DFT results

According to r2SCAN, the V-W-Mo-Mn compound VWMoMn (F-43m) has a magnetization M of 0.13 μB per atom.
At the r2SCAN+rVV10 level, the francium hafnium telluride Fr4HfTe4 (I-42m) shows a first-neighbor distance r(Hf–Te) of 2.72 angstrom and a first-neighbor distance r(Fr–Te) of 3.92 angstrom.
According to r2SCAN+rVV10, the thallium scandium plutonium sulfide Tl2ScPuS4 (P2/m) has an absolute value of the spin moment μ_S at the Pu site (SOC included) of 4.49 Bohr magnetons.
According to r2SCAN+rVV10 shifted to the HSE06 gap, CsCu2BrCl2 (P21/m) has a n(0) of 1.86, a high-frequency relative permittivity of 3.46, a refractive index at 589 nm of 1.90, a static electronic birefringence of 0.041, a birefringence (λ = 589 nm) of 0.042 and an Abbe value of 30.
At the r2SCAN level, the Ti-Pd compound TiPd3 (P63/mmc) shows a ħω_p (intraband, unscreened) of 2.84 eV, a minimum unscreened plasma energy over polarizations of 2.71 eV, a lowest volume plasmon energy E_p of 9.50 eV, a solar absorptance α_s (opaque) of 38 %, a luminous transmittance T_lum for a 10 nm thin film of 11 % and a width of the hyperbolic frequency range of 0.00 eV.
At the r2SCAN level, the uranium manganese cobalt silicide U2MnCo3Si4 (P-4m2) shows a bulk resistivity times mean free path along the axis where the product is largest of 90.8 ×10⁻¹⁶ Ω m² and a transport spin polarisation of -3 %.
At the r2SCAN with spin–orbit coupling level, K2Mg(SO4)2·6H2O (P21/c) shows a spin splitting ΔE_VB of 0.00 meV, a spin-splitting parameter α of the valence band of 0.00 eV Å, a conduction-band spin splitting of 0.00 meV and a linear spin-splitting coefficient of the conduction band of 0.00 eV Å.
At the r2SCAN+U level, CaFe2O4 (Cmcm) shows a c-axis hole mass m_h,c of 2.0 m_e, a hole effective mass along the a axis of 2.1 m_e and a hole effective mass along the b axis of 4.9 m_e.